Computed values

At the r²SCAN+rVV10 level, tetragonal (P42/nmc) Hf0.5Zr0.5O2 with Ca on 3.12% of the cation sites and Ta on 6.25% of the cation sites (stress-free, one quasi-random Zr15Hf14Ta2CaO64 cell) (remark: the tetragonal cell is distorted, and is tetragonal only on average) shows a volume/cation of 33.43 Å3.
At the r²SCAN+rVV10 level, Ce-doped polar orthorhombic HfO$_2$ (Pca2₁) with Ce on 12.5% of cation sites ((001) film at -2% biaxial strain, one quasi-random Hf28Ce4O64 cell) shows a volume/cation of 33.25 Å3, an avg. polar displacement of anions vs. ideal fluorite lattice sites of 0.277 Å and an average in-plane stress (positive = tensile, negative = compressive) of -9.6 GPa.
According to r²SCAN+rVV10, wurtzite AlN with Be on 8.33% of the cation sites and Ti on 8.33% of the cation sites (stress-free, one quasi-random Al40Be4Ti4N48 cell, lowest unconstrained path found for polarization reversal in 48 formula units) has a volume per cation at the transition state of 21.00 Å3, a saddle-point c/a ratio of 1.605 and a calculated energy gap (at the transition state) of 2.2 eV.
According to r²SCAN+rVV10, wurtzite GaN co-doped with Sr (25% of cation sites) and Si (25% of cation sites) (stress-free, one quasi-random Ga24Sr12Si12N48 cell, lowest unconstrained path found for polarization reversal in 48 formula units) (remark: the saddle is unconfirmed) has a volume per cation at the transition state of 25.93 Å3, a saddle-point c/a ratio of 1.536 and a calculated energy gap (at the transition state) of 1.3 eV.
According to r²SCAN+rVV10, tetragonal (P42/nmc) ZrO$_2$:Pr with Pr at a cation-site fraction of 18.8% and compensating V_O at an O-site fraction of 4.69% (stress-free, one quasi-random Zr26Pr6O61 cell) (remark: the tetragonal cell is distorted, and is tetragonal only on average; nearer to cubic than to tetragonal) has a volume/cation of 35.08 Å3.
At the r²SCAN+rVV10 level, t-HfO$_2$ (space group P42/nmc) with 3.12% Sr on cation sites, 1.56% compensating V_O and 3.12% uncompensated V_O, each per O site (stress-free, one quasi-random Hf31SrO61 cell) (remark: the tetragonal cell is distorted, and is tetragonal only on average) shows a volume/cation of 33.11 Å3.
At the r²SCAN+rVV10 level, zinc blende GaN with Zn on 8.33% of the cation sites and Sn on 8.33% of the cation sites (stress-free, one quasi-random Ga40Zn4Sn4N48 cell) shows a volume/cation of 23.29 Å3.
According to r²SCAN+rVV10, t-HfO$_2$ (space group P42/nmc) with 3.12% Mg on cation sites, 1.56% compensating V_O and 3.12% uncompensated V_O, each per O site (stress-free, one quasi-random Hf31MgO61 cell) (remark: the tetragonal cell is distorted, and is tetragonal only on average; the atoms moved further after the cell was relaxed, which leaves some stress) has a volume/cation of 32.78 Å3.
At the r²SCAN+rVV10 level, the non-polar Pbcn phase of Hf$_{0.5}$Zr$_{0.5}$O$_2$ with 12.5% of the cations replaced by Sc and 6.25% by Mo (stress-free, one quasi-random Hf13Zr13Sc4Mo2O64 cell) shows a volume/cation of 36.36 Å3.
According to r²SCAN+rVV10, polar orthorhombic (Pca21) HfO2 with La on 9.38% of the cation sites and V on 9.38% of the cation sites (stress-free, one quasi-random Hf26La3V3O64 cell, uniform polarization reversal with oxygen crossing the cation planes, through Pbcm) (remark: the polar phase is strongly distorted) has a volume per cation at the transition state of 33.24 Å3 and a calculated energy gap (at the transition state) of 2.0 eV.
According to r²SCAN+rVV10, non-polar orthorhombic (Pbcn) HfO2 with S on 1.56% of the anion sites (stress-free, Hf32O63S cell) has a volume/cation of 36.72 Å3.
According to r²SCAN+rVV10, wurtzite ZnO with Ca on 25% of the cation sites ((0001) film at +3% biaxial strain, one quasi-random Zn36Ca12O48 cell, uniform polarization reversal through the layered hexagonal structure) has a volume per cation at the transition state of 24.29 Å3, a saddle-point c/a ratio of 1.341 and a calculated energy gap (at the transition state) of 2.0 eV.
According to r²SCAN+rVV10, magnesium and tungsten co-doped GaN, hexagonal BN-like polymorph with planarity enforced, 6.25% and 2.08% of cation sites respectively (stress-free, one quasi-random Ga44Mg3WN48 cell) has a volume/cation of 22.30 Å3 and a ratio of lattice constants c/a of 1.406.
According to r²SCAN+rVV10, Zn-doped wurtzite BeO with Zn on 33.3% of cation sites (stress-free, one quasi-random Be32Zn16O48 cell, lowest unconstrained path found for polarization reversal in 48 formula units) has a volume per cation at the transition state of 16.87 Å3, a saddle-point c/a ratio of 1.646 and a calculated energy gap (at the transition state) of 3.6 eV.
At the r²SCAN+rVV10 level, polar orthorhombic (Pca21) ZrO$_2$ with In on 6.25% of the cation sites and compensating vacancies on 1.56% of the O sites (clamped to the polar phase's (001) plane at +2% biaxial strain, in its own lowest orientation, one quasi-random Zr30In2O63 cell) shows a volume/cation of 34.80 Å3 and an average in-plane stress (positive = tensile, negative = compressive) of 5.8 GPa.
According to r²SCAN+rVV10, wurtzite Al0.67Sc0.33N with Mg on 4.17% of the cation sites and Ti on 4.17% of the cation sites (stress-free, one quasi-random Al28Sc16Ti2Mg2N48 cell, lowest unconstrained path found for polarization reversal in 48 formula units) has a volume per cation at the transition state of 22.34 Å3, a saddle-point c/a ratio of 1.296 and a calculated energy gap (at the transition state) of 1.5 eV.